Computed values

1. As substituting for Ga near the interface of HfO2 on GaAs(110), distance 4.9 Å into GaAs from interface 2, (110) lower face of GaAs meeting HfO2, site coordinated by 4 As: HISS (remark: one site in one model; a metastable level in HSE06; the same calculation in HSE06 missed its lab check) transition level above valence band of GaAs (-1/-2) 1.13 eV
2. arsenic vacancy with 2 added hydrogen atoms near the interface of Al2O3 on Ga-terminated GaAs(001), 1.7 Å below interface 1 on the GaAs side, top Al2O3/cation-terminated GaAs(001) interface: TASK (remark: one site in one model; one charge is only metastable; the passivant doesn't stay bonded at the defect; the defect moves or rebonds away from this site; includes a wider rearrangement of the stack; its depth differs with its charge; the same calculation in HSE06 missed its lab check) transition level above valence band of GaAs (+3/+1) -0.79 eV, transition level above valence band of GaAs (+2/+1) -2.19 eV
3. As-vacancy defect near the interface of pseudomorphically strained Al0.25Ga0.75As on GaAs(001), 2.1 Å deep in Al0.25Ga0.75As from interface 1, site coordinated by 1 Al and 3 Ga: HISS (remark: one site in one model; a metastable level in HSE06; not converged with the cell's size; the same calculation in HSE06 missed its lab check) transition level above valence band of GaAs (0/-1) 0.87 eV, transition level above valence band of GaAs (-1/-2) 1.42 eV, transition level above valence band of GaAs (-2/-3) 1.29 eV
4. interstitial H in the near-interface region of a pseudomorphic In0.5Ga0.5P/GaAs(001) heterostructure, 7.1 Å from interface 1 on the GaAs side, q = +1: bonded to 1 As and 1 Ga, q = -1: bonded to 1 Ga: r²SCAN (remark: one site in one model; one charge is only metastable; the same calculation in HSE06 missed its lab check) transition level above valence band of GaAs (+1/0) 0.95 eV